CoMnV2As2 [R3m] by PBE → lowest zone-center optical phonon frequency (negative if imaginary) 142.4 1/cm
Si4CSn3 [Pm], +3% [010] uniaxial strain, lateral dimensions fixed by LDA → D(E) averaged from about 0.2 eV below to about 0.2 eV above EF 0.135 states/eV per atom, strain energy per atom 6.684 meV/atom, applied uniaxial stress (σ > 0 for tension) 3.277 GPa
HfSi3C2Ge2 [Pm] by PBE → mean distance between the Hf site and its first-shell neighbors 2.315 angstrom
In2NSe [R-3m] by PBE → D(E) averaged from about 0.2 eV below to about 0.2 eV above EF 0.249 states/eV per atom, average vF 9.353 10⁵ m/s
GaTi6Sb [P-6m2] by PET-OMat-S (machine-learned potential) → lowest zone-center optical phonon frequency (negative if imaginary) 61.32 1/cm
ScCsCl4 [P42/nmc], +1% isotropic strain within the (001) plane by PBEsol → cell volume per atom 38 Å3/atom
In4P3N [P-43m], +1.6% biaxial strain in the (001) plane, other dimensions held by MACE-MPA-0 (machine-learned potential) → strain energy per atom 5.745 meV/atom, average in-plane stress (tensile positive) 2.414 GPa
TiSiC2 [P63mc] by PBE → CBM effective mass 0.71 m_0
NbHfO4 [R-3m] by PBE → formation enthalpy -2.9 eV per atom
clinopyroxene FeCaSi2O6, -1.5% uniaxial strain parallel to [001] by PET-OMat-S (machine-learned potential) → strain energy per atom 1.034 meV/atom, applied uniaxial stress (σ > 0 for tension) -1.849 GPa
MgSr [Pm-3m] by r2SCAN (remark: without LO-TO splitting) → maximum zone-center phonon frequency (no LO-TO splitting) 171 1/cm
ScY3Si6N8O6 [Cm] by PBEsol → cell volume per atom 11 Å3/atom
WTi3Si4 [Pmm2], -4.5% uniaxial strain along [001] by PET-MAD-S 1.6 (machine-learned potential) → strain energy per atom 7.841 meV/atom, applied uniaxial stress (σ > 0 for tension) -3.052 GPa
ordered Mg0.5Zn0.5O [P4/mmm], +2% uniaxial strain parallel to [100] by LDA (remark: doubtful) → orientationally averaged effective hole mass (harmonic average) 0.729 m_0
Sr2Ni4Cu2P5 [I4/mmm] by PBE → total magnetic moment per atom 0.0 μ_B/atom
VKRb2F6 [Fm-3m] by RPBE → D(E) averaged from about 0.2 eV below to about 0.2 eV above EF 0.758 states/eV per atom, spin polarization around the Fermi energy 100 %, maximum spin magnetic moment on a single atom 1.862 μB